Computed values

RbCsTeBr₆ in F4̄3m was studied in PBE+D3(BJ), where its relative permittivity ε_r (electronic contribution, averaged over directions) equals 3.675, its direction-averaged n(0) equals 1.917 and its birefringence (n_e − n_o) equals 0.000.